Computed values

TlSn2VF8 (space group P-1) / r²SCAN+U / energy above the ground-state hull 46 meV per atom / ρ 5.45 g/cm3 / heat of formation with spin-orbit effects included -2.557 eV atom⁻¹